Computed values

| crystal | space group | functional | result |
|---|---|---|---|
| ZrTiCN | R3m | r2SCAN | unscreened free-carrier plasma energy ħω_p 6.09 eV; energy of the lowest plasmon mode 15.28 eV; αs (opaque sample) 47 %; T_lum (film thickness 10 nm) 60 %; hyperbolic bandwidth 0.00 eV; average interband ε₂ between 800 and 2500 nm 5.2 |
| Sc5Sn2Si2 | Cmce | r2SCAN | Sc 3d orbital occupancy per atom 1.9; occupied Sc 3d band center relative to the Fermi level -1.64 eV; Sn 5s orbital occupancy per atom 1.5; occupied Sn 5s band center relative to the Fermi level -7.39 eV; Sn 5p orbital occupancy per atom 3.3; occupied Sn 5p band center relative to the Fermi level -2.02 eV |
| T′-La-438 | - | r2SCAN+U shifted to the HSE06 gap | zero-frequency electronic refractive index 2.46; high-frequency dielectric constant 6.06; real part of the complex refractive index at 589 nm 1.75; static electronic birefringence 0.519; optical birefringence at 589 nm 2.538; direct absorption onset at α = 1 μm⁻¹ 1.75 eV |
| Cs3K2AgCl6 | C2/m | r2SCAN+rVV10 shifted to the HSE06 gap | zero-frequency electronic refractive index 1.63; high-frequency dielectric constant 2.67; real part of the complex refractive index at 589 nm 1.65; static electronic birefringence 0.005; optical birefringence at 589 nm 0.005; constringence 46 |
| K3NaCr2Br9 | P-3m1 | r2SCAN+U+rVV10 shifted to the HSE06 gap | zero-frequency electronic refractive index 2.84; high-frequency dielectric constant 8.04; real part of the complex refractive index at 589 nm 1.83; static electronic birefringence 1.595; optical birefringence at 589 nm 1.054; direct absorption onset at α = 1 μm⁻¹ 0.45 eV |
| FePdIrO6 | P-31c | r2SCAN+U | mean net atomic charge of Fe from Bader analysis 1.95 e; mean net atomic charge of Pd from Bader analysis 1.48 e; mean net atomic charge of Ir from Bader analysis 2.10 e; mean net atomic charge of O from Bader analysis -0.92 e |
| ordered Hf0.5Zr0.5Se2 | C2/m | r2SCAN+rVV10 shifted to the HSE06 gap | refractive index along a* (λ = 589 nm) 3.35; nb(589 nm) 4.68; refractive index n in the crystallographic c direction at λ = 589 nm 4.73 |
| NaDyNiWO6 | P21 | r2SCAN+U | electron effective mass along the b axis 4.1 m_0; me* (20° from [101]) 42 m_0 |
| Sc3Ru3SiSb2 | P-62m | r2SCAN | Sc-site Vzz 0.99 ×10²¹ V/m²; electric field gradient asymmetry η at the scandium nucleus 0.88; magnitude of the Sc quadrupole coupling constant 5.24 MHz; maximum scandium nuclear quadrupole resonance (NQR) frequency 1.03 MHz; Ru-site Vzz 2.38 ×10²¹ V/m²; electric field gradient asymmetry η at the ruthenium nucleus 0.47 |
| Sr2Ca3P4 | P21/c | r2SCAN | electron effective mass m* 0.98 m_0 |
| Li4ZrIrO6 | C2 | r2SCAN | separation of the two highest valence bands in the VBM spin channel 0.24 eV |
| Co3NiAs4 | Pm | r2SCAN | μ0M 0.21 T; spin polarization ratio at the Fermi level 8 % |